Simulation summary

DFT-HSE06 gives ordered TlAgSe₀.₅Te₀.₅ [P6̄m2] a mean electron mass of 0.06 electron masses.